Task: estimate the evGW0@PBEsol result for Nb2BaLi2O7 [I4/mmm].
Answer: computed smallest direct gap 3.670 eV

Q: What does PET-OMat-S+D3(BJ) (machine-learned potential) give for Hf2N2O [C2/m] (-1% isotropic strain within the (001) plane)?
A: The strain energy is 3.194 meV atom⁻¹ and the average in-plane normal stress (+ tensile, − compressive) is -4.365 GPa.

Q: What does BEEF-vdW give for Ni3CoV4Si4 [Pmm2] (external pressure of 8 GPa)?
A: The mean density of states in a window of roughly ±0.4 eV centred on EF is 0.644 states/eV per atom.

Task: estimate the PET-OMAD-S (machine-learned potential) result for GaPd6Zr [Amm2] ((001) in-plane biaxial strain of +1.5%, no out-of-plane cell relaxation).
Answer: strain energy 8.223 meV atom⁻¹ and average in-plane normal stress (+ tensile, − compressive) 5.573 GPa

Q: What does r²SCAN-L give for Ni2Au [P-3m1]?
A: The heat of formation is 0.20 eV per atom.

Q: What does PET-OMAD-S (machine-learned potential) give for In5AlP5Bi [P3m1] (remark: without LO-TO splitting)?
A: The highest optical phonon frequency at Γ is 427 cm⁻¹.

Q: What does HSE06 give for TaBa2GeO6 [P4/mmm] (remark: without LO-TO splitting)?
A: The highest optical phonon frequency at Γ is 596 cm⁻¹.

Task: estimate the PBEsol result for Gd2C [R-3m] (uniaxial strain ∥ [0001]: -3%).
Answer: mean density of states in a window of roughly ±0.2 eV centred on EF 0.615 states/eV per atom, mean carrier speed at the Fermi energy 2.962 10⁵ m/s, electron spin polarization in an energy window around EF -7.15 %, maximum atom-resolved spin moment 7.088 μB, strain energy 3.997 meV atom⁻¹ and applied uniaxial stress (σ > 0 for tension) -2.145 GPa

Q: What does PBEsol give for Sc2Bi2BaSe7 [R32]?
A: The heat of formation is -0.92 eV per atom.

Q: What does r²SCAN give for TaHf2P3 [Immm] (at 3 GPa)?
A: The volume is 16.8 Å^3/atom.

Q: What does HSE06 give for Ni7RuGe4 [P-3m1]?
A: The computed band gap Eg is 0.00 eV.

Q: What does rVV10 give for Sn2H2Cl4 [P2_1/c]?
A: The conduction-band effective mass is 1.38 mₑ.

Task: estimate the r²SCAN+rVV10 result for 3R-MoS2 (+4.5% shear, axes [11-20] and [0001]).
Answer: strain energy 1.813 meV atom⁻¹ and shearing stress 0.702 GPa

Task: estimate the rev-vdW-DF2 result for GaIn3S4 [Cm] (-1% isotropic strain within the (100) plane).
Answer: harmonic average of the effective mass of holes over crystal directions 0.277 mₑ, strain energy 1.637 meV atom⁻¹ and average in-plane normal stress (+ tensile, − compressive) -0.969 GPa

Task: estimate the MS-B86bl result for Ga2IrHf5 [I4/mmm].
Answer: mean density of states in a window of roughly ±0.2 eV centred on EF 0.735 states/eV per atom

Task: estimate the PBEsol result for Sc2NiGa [P4/mmm] (remark: doubtful: differences from other cells or methods may come from unequal k-meshes, smearings or other settings).
Answer: modulus of rigidity (Hill average) 45.09 GPa, Young's modulus (Voigt–Reuss–Hill average) 117.7 GPa, c11 148.7 GPa, c12 72.66 GPa, c13 84.59 GPa and c33 123.2 GPa

Task: estimate the HSE06 result for Nb3SnGe5 [C2].
Answer: volume 16.7 Å^3/atom

Task: estimate the r²SCAN result for Cd2TeSO8 [P-4m2].
Answer: conduction-band effective mass 0.50 mₑ

Task: estimate the HSE06 result for GeSiC2 [R3m].
Answer: computed smallest direct gap 2.949 eV

Q: What does GW (G₀W₀@r²SCAN) give for PbSnBeMgAs4 [C2] (remark: doubtful)?
A: The computed smallest direct gap is 0.571 eV.

Q: What does optB88-vdW give for Hf3Ta3Si4 [Amm2]?
A: The mean density of states in a window of roughly ±0.2 eV centred on EF is 0.311 states/eV per atom.

Q: What does LDA give for Zn6FePtBa2 [Fm-3m] (external pressure of 2 GPa)?
A: The computed band gap Eg is 0.00 eV.

Q: What does PBEsol give for Zn3Pt2Ce [P6/mmm]?
A: The volume is 17.1 Å^3/atom.

Q: What does r²SCAN+D3(BJ) give for Hf2STe3 [C2/m] (+1% biaxial strain in the (100) plane)?
A: The mean density of states in a window of roughly ±0.4 eV centred on EF is 0.162 states/eV per atom, the strain energy is 1.557 meV atom⁻¹ and the average in-plane normal stress (+ tensile, − compressive) is 0.943 GPa.